DFT results

MACE-MPA-0 (machine-learned potential) predicts that a (11-20)-oriented rhombohedral TiNbCN surface (No. 160) (d_slab = 6.1 Å) has a surface energy of 2.55 J/m^2. SCAN gives a (11-20)-oriented trigonal InGaAlSb₃ surface (No. 156) (d_slab = 8.9 Å) (remark: doubtful: it includes the strain energy of another functional's geometry) a surface energy of 0.53 J/m^2. PBE gives a (1 0 0)-oriented tetragonal SnSi surface (No. 119) (d_slab = 10.7 Å) a surface energy of 0.55 J/m^2. PBEsol gives a (1 1 0)-oriented tetragonal HfTaC₂ surface (No. 123) (d_slab = 9.0 Å) a surface energy of 1.77 J/m^2. MS2 predicts that a (11-20)-oriented rhombohedral Al₂PAs surface (No. 160) (d_slab = 17.9 Å) (remark: doubtful: it includes the strain energy of another functional's geometry) has a surface energy of 0.95 J/m^2. LDA predicts that the (001) surface of rock-salt LaTe (Fm-3m) (19.5 Å film) (remark: doubtful: it includes the strain energy of another functional's geometry) has a surface energy of 0.56 J/m^2. PBEsol predicts that a (1 1 0)-oriented fluorite-type NiSi₂ surface (d_slab = 5.7 Å) has a surface energy of 1.50 J/m^2. optB88-vdW gives a (1 1 0)-oriented cubic RuGe surface (No. 221) (d_slab = 12.7 Å) (remark: doubtful: it includes the strain energy of another functional's geometry) a surface energy of 1.24 J/m^2. PBE predicts that a (1 0 0)-oriented tetragonal RhCuAl₄ surface (No. 97) (d_slab = 6.0 Å) (remark: doubtful: it includes the strain energy of another functional's geometry) has a surface energy of 1.57 J/m^2. PBEsol predicts that the (010) surface of TaNSe (P21/c) (8.6 Å film) has a surface energy of 0.91 J/m^2. PET-OMAD-S (machine-learned potential) predicts that a (1 1 1)-oriented fluorite-type PtSn₂ surface (d_slab = 11.3 Å) has a surface energy of 0.61 J/m^2. PBE predicts that the (100) surface of rock-salt GeTe (Fm-3m) (12.0 Å film) (remark: doubtful: it includes the strain energy of another functional's geometry) has a surface energy of 0.10 J/m^2. PET-OMAD-S (machine-learned potential) gives a (11-20)-oriented rhombohedral Cd₃HgZnTe₅ surface (No. 160) (d_slab = 6.9 Å) a surface energy of 0.25 J/m^2. PET-MAD-S 1.6 (machine-learned potential) gives a (1 0 0)-oriented matlockite-type BaFCl surface (d_slab = 4.4 Å) a surface energy of 0.40 J/m^2. In the lab, ZrO2 (monoclinic, P21/c) shows a mean surface energy of 1.9 J/m² (surface enthalpy, derived from calorimetric data). LAK gives a (0 0 1)-oriented monoclinic ZrO₂ surface (d_slab = 10.4 Å) (remark: doubtful: it includes the strain energy of another functional's geometry) a surface energy of 1.42 J/m^2. PBEsol predicts that a (0 0 1)-oriented monoclinic MgSb₂ surface (No. 11) (d_slab = 8.4 Å) has a surface energy of 0.46 J/m^2. AM05 gives a (0 0 1)-oriented cubic SrPtSi surface (No. 198) (d_slab = 9.8 Å) (remark: doubtful: it includes the strain energy of another functional's geometry) a surface energy of 1.32 J/m^2. r²SCAN+D3(BJ)-ATM gives a (0 1 0)-oriented orthorhombic Sc₂TaNbO₈ surface (No. 65) (d_slab = 3.5 Å) a surface energy of 1.18 J/m^2. PBEsol gives the (010) surface of Ag2Cu3Al5 (C2/m) (6.2 Å film) a surface energy of 1.29 J/m^2. RPBE predicts that a (1 0 0)-oriented orthorhombic FeCoNi surface (No. 44) (d_slab = 4.9 Å) (remark: doubtful: it includes the strain energy of another functional's geometry) has a surface energy of 2.37 J/m^2. PBE gives a (1 1 0)-oriented orthorhombic CsRbPt₃S₄ surface (No. 42) (d_slab = 5.5 Å) (remark: doubtful: it includes the strain energy of another functional's geometry) a surface energy of 0.70 J/m^2. PBE predicts that a (1 0 0)-oriented tetragonal Co₂NiCu surface (No. 139) (d_slab = 3.4 Å) (remark: doubtful: it includes the strain energy of another functional's geometry) has a surface energy of 1.96 J/m^2. SevenNet-l3i5+D3(BJ) (machine-learned potential) gives a (1 0 0)-oriented tetragonal Bi₂O₂Se surface (No. 139) (d_slab = 3.9 Å) a surface energy of 0.63 J/m^2. MACE-MPA-0+D3(BJ) (machine-learned potential) predicts that a (11-20)-oriented InN surface (d_slab = 7.2 Å) has a surface energy of 1.60 J/m^2.